1. trigonal Mg2Al2Se3Te2 (P-3m1), neutral Al on the Mg site (Al_{Mg}), 36-atom cell: r²SCAN+D3(BJ) (remark: doubtful: the moment doesn't fit the electron count, so bands are partly filled on this k-mesh) net spin magnetic moment per cell 0.675 Bohr magnetons, maximum local spin moment 0.134 Bohr magnetons
2. hexagonal WSTe (P-6m2), neutral W vacancy defect (v_{W}) (next to 6 S), 24-atom cell: rVV10 (remark: doubtful: the moment doesn't fit the electron count, so bands are partly filled on this k-mesh) net spin magnetic moment per cell 1.309 Bohr magnetons, maximum local spin moment 0.121 Bohr magnetons